Calculated properties

Formula  Space group  Case  Theory  Remark  Result
PbGeS2Se2  -  two-dimensional (2D) nanosheet, in-plane εxx = εyy = +0.8%  GGA-PBE  -  density of states within about 0.2 eV of the Fermi level 0.254 states/eV per atom; energy relative to the unstrained cell 1.115 meV/atom; mean in-plane stress, positive in tension 0.614 N/m
Ag2O3  Pn-3m  -  RPBE  -  density of states within about 0.2 eV of the Fermi level 0.762 states/eV per atom
BaSrFeBiO6  F-43m  -  optB86b-vdW  not the ground state; doubtful  density of states within about 0.2 eV of the Fermi level 0.159 states/eV per atom; spin polarisation near the Fermi level -80.32 %
CoAgZn2  P4/mmm  -  GGA-PBEsol  doubtful  density of states within about 0.2 eV of the Fermi level 0.515 states/eV per atom
Sr2RuZrO6  P4/mmm  under an applied pressure of 8 GPa  r²SCAN  -  density of states within about 0.2 eV of the Fermi level 0.186 states/eV per atom
TaWNb  Amm2  at the lattice parameters of TaWMo  LDA  -  density of states within about 0.2 eV of the Fermi level 0.912 states/eV per atom
InAl2P3  P3m1  -  LDA  doubtful  density of states within about 0.2 eV of the Fermi level 0.320 states/eV per atom
IrSi2  Fm-3m  uniaxial [001] strain of +2.4%, laterally clamped  optB88-vdW  -  density of states within about 0.2 eV of the Fermi level 0.393 states/eV per atom; mean Fermi velocity 7.071 10⁵ m/s; energy relative to the unstrained cell 5.129 meV/atom; uniaxial stress, positive in tension 4.151 GPa
cubic Laves phase ZrMn2  -  -  PW91  -  density of states within about 0.2 eV of the Fermi level 1.070 states/eV per atom; spin polarisation near the Fermi level 35.09 %; largest spin moment on one atom 0.796 μB
Mn3Fe3Pb2  P-6m2  -  LDA  -  density of states within about 0.2 eV of the Fermi level 0.806 states/eV per atom; spin polarisation near the Fermi level 43.19 %; largest spin moment on one atom 1.821 μB
ordered In0.5Ga0.5As  R-3m  -  GGA-PBEsol  -  density of states within about 0.2 eV of the Fermi level 0.575 states/eV per atom; mean Fermi velocity 7.615 10⁵ m/s
A15 Ta3Ge  -  -  WC  -  density of states within about 0.2 eV of the Fermi level 1.093 states/eV per atom
D022 vanadium trialuminide  -  +3.6% (001) biaxial strain, out-of-plane dimension fixed  r²SCAN+rVV10  -  density of states within about 0.2 eV of the Fermi level 0.233 states/eV per atom; mean Fermi velocity 1.941 10⁵ m/s; energy relative to the unstrained cell 36.81 meV/atom; mean in-plane stress, positive in tension 10.52 GPa
Fe5Mo3  Im-3m  (111) plane strained biaxially by +3.6%  GGA-PBE  -  density of states within about 0.2 eV of the Fermi level 1.095 states/eV per atom; spin polarisation near the Fermi level 41.20 %; largest spin moment on one atom 2.577 μB; energy relative to the unstrained cell 34.81 meV/atom; mean in-plane stress, positive in tension 11.34 GPa
AgSe3  Im-3m  -  GGA-PBE  doubtful  density of states within about 0.2 eV of the Fermi level 0.469 states/eV per atom; mean Fermi velocity 7.386 10⁵ m/s
fluorite-type cobalt disilicide  Fm-3m  (111) plane strained biaxially by -1.5%  GGA-PBEsol  -  density of states within about 0.2 eV of the Fermi level 0.331 states/eV per atom; mean Fermi velocity 7.642 10⁵ m/s; energy relative to the unstrained cell 6.622 meV/atom; mean in-plane stress, positive in tension -5.549 GPa